Computed values

[r2SCAN+rVV10] perovskite SrTiO3 with 1 Al for Ti and 1 Ta for Ti in 4 formula units, lowest arrangement found, stress-free, space group P4/m (remark: not checked against measurements): calculated E_gap = 2.16 eV
[HSE06 on r2SCAN+rVV10 geometries] Hf0.5Zr0.5O2, polar orthorhombic phase (Pca21), (001)-oriented film at 0% epitaxial strain, biaxial, one Hf16Zr16O64 special quasirandom structure, uniform switching through the t-phase: calculated E_gap (at the transition state) = 6.08 eV
[PBEsol with spin-orbit coupling] monolayer GeSe (SnS type), under -1% biaxial strain, relaxed from a polar initial structure (remark: not checked against measurements): calculated E_gap = 0.66 eV
[GGA-PBEsol] HfO2 with the monoclinic P21/c structure and dual cation substitution by Y (6.25%) and Nb (6.25%), polar-phase (001) in-plane lattice, ε∥ = 0%, this phase in its lowest-energy epitaxial orientation, single quasirandom Hf28Y2Nb2O64 supercell (remark: not checked against measurements): calculated E_gap (counting any defect levels) = 3.12 eV
[HSE06 on r2SCAN+rVV10 geometries] polar o-Hf0.5Zr0.5O2 with 6.25% of the cations replaced by Sb and 1.56% of the O sites left vacant as compensation, zero stress, one Hf15Zr15Sb2O63 SQS supercell, best unconstrained minimum-energy path found for switching 32 f.u.: calculated E_gap (at the transition state) = 3.93 eV
[HSE06 on r2SCAN+rVV10 geometries] ZrO2 with the monoclinic P21/c structure and dual cation substitution by Ca (3.12%) and Mo (3.12%), stress-free, Zr30CaMoO64 SQS supercell, one configuration (remark: not checked against measurements): calculated E_gap (counting any defect levels) = 3.03 eV
[HSE06 on r2SCAN+rVV10 geometries] polar o-Hf0.5Zr0.5O2 with 3.12% of the cations replaced by Ca and 1.56% of the O sites left vacant as compensation, ε = 0% (biaxial), (001) film, Zr16Hf15CaO63 SQS supercell, uniform P reversal, oxygen moving across the cation planes via a Pbcm structure: calculated E_gap (at the transition state) = 4.88 eV
[HSE06 on r2SCAN+rVV10 geometries] GaN:B (16.7 cat%), layered hexagonal structure with the layers fixed flat, Ga40B8N48 SQS supercell, one configuration, coherent with wurtzite (0001) at -3% biaxial strain (remark: this method missed its lab check): calculated E_gap (counting any defect levels) = 3.21 eV
[HSE06 on r2SCAN+rVV10 geometries] 180° domain boundary on (21-30) in wurtzite GaN, IDB* model, kink interval 2½ cells, step mechanism: kink motion, biaxial strain (in the plane perpendicular to the polarization axis): -4% (remark: not checked against measurements; small changes of the gap are unreliable): calculated E_gap (of a single domain, on the supercell's k-mesh) = 3.33 eV, calculated E_gap (with the walls, on the supercell's k-mesh) = 3.44 eV, VBM energy measured from the VBM of a single domain = -0.03 eV, CBM relative to the single-domain CBM = 0.08 eV
[r2SCAN+rVV10] La,F-codoped polar orthorhombic Hf0.5Zr0.5O2 (Pca2₁) with La on 12.5% of cation sites and F on 6.25% of anion sites, stress-free, Hf14Zr14La4O60F4 SQS supercell, one configuration (remark: not checked against measurements): calculated E_gap (counting any defect levels) = 4.46 eV
[r²SCAN] HfO2 in the monoclinic P21/c phase, V substituting on 6.25% of cation sites and N on 3.12% of anion sites, stress-free, Hf30V2O62N2 SQS supercell, one configuration (remark: not checked against measurements): calculated E_gap (counting any defect levels) = 2.54 eV
[HSE06 on r2SCAN+rVV10 geometries] P21/c monoclinic Hf0.5Zr0.5O2 with 6.25% Gd and 3.12% Si cation-site substitution and 1.56% compensating O-site vacancies, stress-free, Zr15Hf14Gd2SiO63 SQS supercell, one configuration (remark: not checked against measurements; 4f levels left out): calculated E_gap (counting any defect levels) = 5.45 eV
[GGA-PBEsol] Er-doped wurtzite GaN with Er on 8.33% of cation sites, stress-free, Ga44Er4N48 SQS supercell, one configuration (remark: the same calculation in HSE06 missed its lab check; 4f levels left out): calculated E_gap (counting any defect levels) = 1.91 eV
[GGA-PBEsol] monoclinic Hf0.5Zr0.5O2, space group P21/c, doped with yttrium (6.25% of cation sites) and containing 1.56% compensating oxygen vacancies, polar-phase (001) in-plane lattice, ε∥ = +2%, this phase in its lowest-energy epitaxial orientation, single quasirandom Hf15Zr15Y2O63 supercell (remark: not checked against measurements): calculated E_gap (counting any defect levels) = 3.68 eV
[HSE06 on r2SCAN+rVV10 geometries] wurtzite AlN co-doped with Zn (8.33% of cation sites) and Ti (8.33% of cation sites), (0001) epitaxial film, +3% biaxial strain, alloy modeled by one Al40Zn4Ti4N48 SQS (remark: this method missed its lab check): calculated E_gap (counting any defect levels) = 2.86 eV
[DFT-LDA] cerium-doped tetragonal-phase Hf0.5Zr0.5O2 (P42/nmc), doping level 6.25% of cation sites, polar-phase (001) in-plane lattice, ε∥ = -1%, this phase in its lowest-energy epitaxial orientation, single quasirandom Hf15Zr15Ce2O64 supercell (remark: not checked against measurements): calculated E_gap (counting any defect levels) = 2.52 eV